Calculated properties

RuGa2Al6 (space group P31m, #157), point defect Ga_Al^{0} (13-fold site), 27-atom cell, from the pure elements by r2SCAN meta-GGA -> formation energy E_f 0.15 eV